{"compound": "zero-bias junction of FE Hf0.5Zr0.5O2(001) (Pca2_1) with Ti-terminated TiN(111) on both sides", "system": "8 cation planes thick, ordered alloy, rock-salt TiN strained to fit the film, abrupt single-domain model, polarization counted from cubic fluorite, polarized from bottom to top, with one added O atom between cation planes 1 and 2 from the bottom, one per 79 Å², neutral cell, planes counted from the interface that the polarization points away from", "method": "r2SCAN+rVV10", "remark": "not checked against measurements; the film became distorted at an interface", "DOS(E_F) of cation plane 7 [per eV per cation]": 0.038, "DOS(E_F) of cation plane 8 [per eV per cation]": 0.29}